DFT results

Cu4 La5 Zn1 (P4/mmm, #123), (110) facet, t_film = 10.2 Å by GGA-PBEsol => near-Fermi-level density of states (DOS, window half-width ≈ 0.2 eV) 1.074 states/eV per atom
Ca1 F6 Ga1 Li1 (P312, #149) by HSE => cell parameter a 5.096 Å, c-axis lattice parameter 4.912 Å
Mg1 S3 Zn2 (Pmn2₁, #31), Sb dopant on a S site (next to 1 Mg and 3 Zn), substituted fraction x = 1/12 by r2SCAN+rVV10 (remark: doubtful) => total spin magnetic moment of the cell 0.333 Bohr magnetons, largest on-site spin moment 0.088 Bohr magnetons
H2 Se1 Sr2 (C2/m, #12) by GGA-PBEsol (remark: doubtful: it relaxed to a cell whose proportions differ from the given one's by over 8%) => hole conductivity effective mass (directional harmonic mean) 0.892 m0